Computed values

We ran PBE on Cu2H2OS (space group Pm) and found that its distance from copper to the closest atom in its first coordination shell is 2.004 angstrom.